Calculated properties

Within r²SCAN, Co₃CuN (Pm3̄m) is found to have a density ρ of 8.19 g/cm3, an E_hull (compound itself excluded from the hull) of 51 meV/atom, a cohesion energy of 4.52 eV atom⁻¹ and a density of states at the Fermi energy of 0.34 per eV per atom.